surface reaction SiClF_ad → SiCl_ad + F_ad on Si-precovered, Si-terminated C54-TiSi₂(111) (17.6 Si_ad nm⁻²), in-plane cell area 1.36 nm² by rev-vdW-DF2 (remark: this method missed its lab check on clean surfaces' barriers; the surface itself rearranges; the layer rearranges into a lower form than its reference; the layer has a lower arrangement that the search missed; the search may have missed a lower arrangement of the layer) => transition-state energy relative to the adsorbed reactant 1.06 eV
transfer of CH₂CHCHCH₂ from adsorbed Ru(CH₂CHCHCH₂) to the Ru(0001) surface, leaving a Ru adatom by r²SCAN+rVV10//rev-vdW-DF2 (remark: the same calculation in rev-vdW-DF2 missed its lab check) => transition-state energy relative to the adsorbed reactant 0.46 eV
the reaction CHC(O)O* → CC(O)O* + H* on Mo(321) by rev-vdW-DF2 (remark: this method missed its lab check) => transition-state energy relative to the adsorbed reactant 0.42 eV
reaction Zn(C2H5)(acac)* → Zn(acac)* + C2H5* on Rh(111), acac: acetylacetonate by r²SCAN+rVV10//rev-vdW-DF2 (remark: the same calculation in rev-vdW-DF2 missed its lab check; the slab's lower magnetic state isn't used) => transition-state energy relative to the adsorbed reactant 0.03 eV, saddle-point energy with respect to the gaseous reactant -2.99 eV
reaction Mo((CH3)3CN)(N(CH3)2)* → Mo((CH3)3CN)* + N(CH3)2* on Si-terminated tetragonal MoSi2(112) by optB88-vdW//rev-vdW-DF2 (remark: the same calculation in rev-vdW-DF2 missed its lab check; only an estimate, as no saddle converged) => transition-state energy relative to the adsorbed reactant 0.78 eV
the reaction Mo((CH3)3CN)2(N(CH3)2)2(NH)* → Mo((CH3)3CN)2(HN(CH3)2)(N(CH3)2)N* on Mo/N-terminated β-Mo2N(001) by RPBE//rev-vdW-DF2 (remark: further bonds break past the saddle) => transition-state energy relative to the adsorbed reactant 1.23 eV
N₂* dissociation to 2 N* on Ir(211) by r²SCAN+rVV10//rev-vdW-DF2 (remark: the same calculation in rev-vdW-DF2 missed its lab check; a much lower path may exist) => transition-state energy relative to the adsorbed reactant 1.50 eV, saddle-point energy with respect to the gaseous reactant 0.36 eV
the reaction SiH3SiH2* → SiH3* + SiH2* on Si-terminated IrSi(011) (axes b < a < c) by r²SCAN+rVV10//rev-vdW-DF2 (remark: the same calculation in rev-vdW-DF2 missed its lab check; an adsorbate has partly split; further bonds break past the saddle) => transition-state energy relative to the adsorbed reactant 0.70 eV